DFT results

According to HSE06 hybrid DFT, a defect pair of titanium at the hafnium position and zirconium at the hafnium position in hafnium dioxide (space group Pca21) (remark: shallow levels aren't counted) has a maximum stable charge of 2 e and a lowest stable net charge of -2 e. At the r²SCAN+rVV10 with HSE06 band edges level, Se on Br's site in CsNb4Br11 (space group Pmma) (site 4j at 0.09 0.5 0.22, in the growth that favours it most) shows an E_form (E_F at midgap) of 0.06 eV. According to r²SCAN+rVV10 with HSE06 band edges, an oxygen vacancy defect in C14H13N5O5 (space group P-1) (on the 2i (0.38, 0.73, 0.93) site) (remark: Its formation energy is below zero at every Fermi level, so either the crystal takes up this defect in bulk, or a competing phase that would limit it isn't listed) has a number of unpaired electrons per defect of charge +1 of 1 and a number of unpaired electrons per defect of charge 0 of 0.00. According to r2SCAN meta-GGA, the (100) surface plane of barium hafnium nitride (BaHfN2) (space group P4/nmm) (BaHfN2 termination above BaHfN2) has an azimuthally averaged tensile surface stress of 1.5 N/m. According to r²SCAN with HSE06 band edges, okayamalite (Ca2SiB2O7) has a Fermi-level limit for hole doping measured upward from the top of the valence band of 1.56 eV and an n-type Fermi-level limit below the conduction band edge of 2.65 eV. According to HSE06 hybrid DFT, tellurium at the iodine position in hafnium(IV) iodide (space group C2/c) (Wyck. 8f, x/a = 0.17, y/b = 0.12, z/c = 0.37) has a trap level E_t − E_v (+1/0) of 0.89 eV, a trap depth E_c − E_t (+1/0) of 1.98 eV, a trap level E_t − E_v (0/−1) of 1.28 eV and a trap depth E_c − E_t (0/−1) of 1.59 eV. According to PBE0, a defect pair of gallium at the zirconium position and hafnium at the zirconium position in m-zirconium oxide (remark: the host may rearrange around Ga_Zr–Hf_Zr(+1); the host may rearrange around Ga_Zr–Hf_Zr(+2)) has a trap level E_t − E_v (+2/+1) of 0.64 eV. At the r2SCAN meta-GGA level, copper metavanadate (space group P-1) shows a hull distance of 0.0 meV atom⁻¹, a cohesive energy E_c of 5.49 eV per atom and a crystallographic density D_x of 3.93 g/cm^3.